Calculated properties

* CuSO4 (space group P-42c), (101) surface, 3.9 Å film: DFT (r2SCAN) (remark: doubtful: it includes the strain energy of another functional's geometry) surface energy 0.15 J/m2